Simulation summary

Zr₅BN₄ [I4/m], point defect Ti_Zr (next to 1 B and 5 N), 1 of 15 replaced; r²SCAN; electronic DOS in a window of about ±0.4 eV centered on the Fermi energy 0.279 states/eV per atom